Simulation summary

orthorhombic YFO / HSE06, on the structure from r²SCAN+U, of the electrons alone, at long wavelengths / birefringence 0.051 / refractive index 2.230; vs measured: size of the birefringence = 0.034 (single crystal, n_a - n_b, light along c, wavelengths 1100-1800 nm; later compensator data somewhat smaller, polarization rotation spectrum)
aluminium metaborate (AlB3O6) (P63/m) / DFT (r2SCAN) / magnetic moment 0.00 μB per atom
Al5Si3 (Pmma), start: PBEsol / G0W0 from PBEsol / lifetime of electrons at 2 eV by G0W0 from PBEsol 13.7 fs / inelastic mean free path of electrons at 2 eV by G0W0 from PBEsol 8.2 nm / lifetime of holes at 2 eV by G0W0 from PBEsol 14.1 fs / inelastic mean free path of holes at 2 eV by G0W0 from PBEsol 8.7 nm / inelastic mean free path of electrons at 5 eV by G0W0 from PBEsol 2.2 nm
cubic antiperovskite Ca3GeO, temperature: 300, doping: 18 / DFT (r2SCAN) / complexity factor with 10¹⁸ electrons per cm³ at 300 K 3.3 / ratio of the best axis's peak power factor with electrons at 300 K to the worst axis's at that doping 1.0 / complexity factor with 10¹⁸ holes per cm³ at 300 K 2.1 / ratio of the best axis's peak power factor with holes at 300 K to the worst axis's at that doping 1.0
bismuth pyrotitanate (Bi2Ti2O7) (Cc) / r²SCANh / calculated band gap 3.71 eV; vs measured: Bi2Ti2O7 (Fd-3m): band gap = 2.9 eV (powder)
alpha-PbO2-type GeO2 (Pbcn), temperature: 300, bands: hse06, carriers: electrons, doping: 19 / derived from HSE06 and from r²SCAN's bands fitted to HSE06's (with spin-orbit coupling) / calculated band gap with spin-orbit coupling 3.98 eV; vs measured: GeO2 (rutile, P42/mnm): optical gap = 5.35 eV (direct-allowed transition)
(010)-oriented LaLu3Te6 surface (C2/m) / DFT (r2SCAN) / surface energy 0.40 J/m²
Nd2Zn6SnGe2 (Amm2) / DFT (r2SCAN) (remark: 4f moments left out) / magnetic moment 0.00 μB per atom
(0001)-oriented LiMo3O6 surface (P6322) / DFT (r2SCAN) / surface energy 0.36 J/m²
rutile hafnium(IV) oxide / DFT (r2SCAN) / formation energy -3.76 eV per atom; vs measured: HfO2 (monoclinic, P21/c): formation enthalpy = -1144.7 kJ/mol (298 K)
SrTiN2 (P4/nmm) / DFT (r2SCAN) / volume 14.5 Å³ per atom
La4LuBiV6O24 (I-4m2) / hybrid DFT (HSE06) / calculated band gap 4.50 eV